First-principles data

When AlN (P6_3mc, No. 186) (wurtzite structure, in uniaxial strain normal to (10-10), lateral lattice held) is calculated with r2SCAN meta-GGA, the Al-N bond length (most elongated bond of this type) under a tensile strain of 0% is 1.887 Å, the Al-N bond length (most elongated bond of this type) under a tensile strain of 1.2% is 1.899 Å, the Al-N bond length (most elongated bond of this type) under a tensile strain of 3% is 1.917 Å, the Al-N bond length (most elongated bond of this type) under a tensile strain of 6% is 1.953 Å, the Al-N bond length (most elongated bond of this type) under a tensile strain of 9% is 1.994 Å and the Al-N bond length (most elongated bond of this type) under a tensile strain of 12% is 2.043 Å.